Computed values

| Compound | Space group | lab value | Method | Result |
|---|---|---|---|---|
| BiInLi2Te4 | I-42m | - | r²SCAN | optical permittivity ε_opt 10.99 |
| Y2TeF4 | R-3m | - | r²SCAN | optical permittivity ε_opt 4.82; lowest optical phonon frequency 94 cm-1; highest Γ-point phonon frequency including LO–TO splitting 465 cm-1 |
| CsCuI3Na | Cmcm | - | r²SCAN | optical permittivity ε_opt 3.64 |
| Na3As-type Na3P | - | - | r²SCAN | optical permittivity ε_opt 6.42; lowest optical phonon frequency 89 cm-1; highest Γ-point phonon frequency including LO–TO splitting 273 cm-1; frequency of Na vibrating in phase with its periodic images 161 cm-1 |
| Ba2HfO6Zr | Fm-3m | - | r²SCAN | optical permittivity ε_opt 4.41; frequency of the softest optical mode at the Brillouin-zone center 43 cm-1; highest Γ-point phonon frequency including LO–TO splitting 808 cm-1; average frequency ω_avg of the polar lattice vibrations 139 cm-1 |
| KPb2SbTe4 | R3m | - | r²SCAN | optical permittivity ε_opt 15.34 |
| BiLaNb2O8 | P2 | - | r²SCAN | optical permittivity ε_opt 5.41; frequency of the softest optical mode at the Brillouin-zone center 57 cm-1; highest Γ-point phonon frequency including LO–TO splitting 801 cm-1; average frequency ω_avg of the polar lattice vibrations 78 cm-1 |
| BrIPb | Pnma | - | r²SCAN | optical permittivity ε_opt 6.44 |
| F6GaMg2Rb | R3m | - | r²SCAN | optical permittivity ε_opt 2.60; frequency of the softest optical mode at the Brillouin-zone center 33 cm-1; highest Γ-point phonon frequency including LO–TO splitting 516 cm-1; average frequency ω_avg of the polar lattice vibrations 35 cm-1 |
| MgF2 | I4/m | MgF2 (rutile, P42/mnm): electronic permittivity 1.9 | r²SCAN | optical permittivity ε_opt 1.75; frequency of the softest optical mode at the Brillouin-zone center 119 cm-1; highest Γ-point phonon frequency including LO–TO splitting 602 cm-1 |
| Pt2As3P | R-3 | - | r²SCAN | optical permittivity ε_opt 21.67; frequency of the softest optical mode at the Brillouin-zone center 106 cm-1; highest Γ-point phonon frequency including LO–TO splitting 425 cm-1 |
| tetragonal SeTl | - | electronic permittivity 12 | r²SCAN | optical permittivity ε_opt 10.74 |